- I adatom on Ir(111) already carrying 13.6 F atoms/nm², in-plane cell area 1.03 nm²: rev-vdW-DF2 shortest adsorbate-to-substrate I–Ir bond distance 2.65 Å